Ga2Y2BN5 in Imm2 by r²SCAN => hole conductivity effective mass (directional harmonic mean) 1.018 m0
MnCuPt₈ in P4/m, no. 83 by AM05 (remark: not the ground state) => total magnetic moment per atom 0.43 Bohr magnetons per atom
CdHOF in Pmn21 by rMS-RPBEl => V/N 12.3 Å³/atom
TiSi₃O₈ in Pmmm, no. 47 by LDA => V/N 8.4 Å³/atom
ordered Cs₀.₂K₀.₆Rb₀.₂F in Cm, no. 8 by r²SCAN => E_f -2.89 eV atom⁻¹
Ti₂ZnAl in I4/mmm, no. 139 by r²SCAN => E_f -0.34 eV atom⁻¹
CoPt₈ in I4/mmm, no. 139 by HSE06 => density of states within about 0.2 eV of the Fermi energy 0.601 states/eV per atom, spin polarisation in the vicinity of the Fermi level -1.01 %, largest single-site spin moment (m_max) 2.522 Bohr magnetons
SrAl2S4 in I422, +1.6% biaxial strain in the (110) plane, other dimensions held by PET-OMat-S (machine-learned potential) => lowest optical phonon frequency at Γ (imaginary shown as negative) 49.79 1/cm